| crystal | symmetry | method | volume per atom [Å^3/atom] |
|---|---|---|---|
| AlCoCuNb | F4̄3m, cubic | TPSS | 13 |